Computed values

crystal	space group	case	functional	electronic DOS in a window of about ±0.4 eV centered on the Fermi energy [states/eV per atom]
Nb₁₄WMn	P4/mmm, tetragonal	Mn_Nb× center (site 4 of 5), 32 atoms per supercell	vdW-DF-cx	1.177